Computed values

Crystal; System; Theory; Remark; log10 θ_mol,eq (fractional, non-reactive) at 250 °C
amorphous SiO2 with 4.1 OH per nm²; "H2 adsorbed on a full inhibitor layer of 1,2,4-triazole (bound by triazole + OH* → C2H2N3* + H2O; 3.4 per nm²), 1.45 nm² cell, gas at 10 Pa"; transition-state theory on ωB97M-V//r²SCAN+rVV10; "r2SCAN+rVV10 missed its lab check on layers' densities and losses; one patch of a glass that a learned potential made; the slab has a lower form"; -8.0
amorphous Si3N4 with 4.3 NH2 and 4.3 NH per nm²; "H2O adsorbed on a full inhibitor layer of methanesulfonic acid (bound by MeSO3H + NH2* → CH3SO3* + NH3; 3.4 per nm²), 1.16 nm² cell, gas at 10 Pa"; transition-state theory on ωB97M-V//r²SCAN+rVV10; "r2SCAN+rVV10 missed its lab check on layers' densities and losses; one patch of a glass that a learned potential made; the slab has a lower form"; -6.1
pristine Ru(0001); "bis(ethylcyclopentadienyl)ruthenium adsorbed on a full inhibitor layer of trichloro(propyl)silane (bound by Si(nPr)Cl3 → SiC3H7Cl* + 2 Cl*; 1.3 per nm²), 1.57 nm² supercell, gas pressure 10 Pa"; transition-state theory on rev-vdW-DF2//r²SCAN+rVV10; "not checked against measurements; with estimated vibrations"; 0.0